Compound  Symmetry  System  Method  Softest optical mode frequency at q = 0 (negative if unstable) [cm^-1]
hexagonal W  P6/mmm  -  HSE  -279.0
tetragonal Cu1 Hg2 In1 Se4  I-4  +1% biaxial strain in the (001) plane  r²SCAN  28.45
monoclinic B1 In2 N1 P2  Cm  -2.25% uniaxial strain along [001], other dimensions held  GGA-PBEsol  62.53
trigonal Mg2 Pd3 Sb1  P-3m1  -  PET-MAD-S 1.6 (machine-learned potential)  72.73